Simulation summary

strontium fluoride (111) [Fm-3m] on a bismuth selenide (0001) [R-3m] substrate
functional: r2SCAN+rVV10 with HSE06 band edges
valence band offset Ev(SrF2) − Ev(Bi2Se3): -3.21 eV
conduction band offset Ec(SrF2) − Ec(Bi2Se3): 5.64 eV

SiH on ZrSeS
functional: r2SCAN+rVV10 with HSE06 band edges
conduction band offset Ec(SiH) − Ec(ZrSeS): 2.26 eV

palladium monotelluride (10-10) [P63/mmc] on barium zirconate (100) [Pm-3m], lattice match 2
functional: r2SCAN+rVV10
remark: this method failed a lab check: work of separation
work of separation: 0.604 J/m^2

calcium cyanamide (01-12) [R-3m] on a Rb2CaH4(001) [I4/mmm] substrate
functional: r2SCAN+rVV10 with HSE06 band edges
valence band offset Ev(CaCN2) − Ev(Rb2CaH4): -0.171 eV
conduction band offset Ec(CaCN2) − Ec(Rb2CaH4): 0.256 eV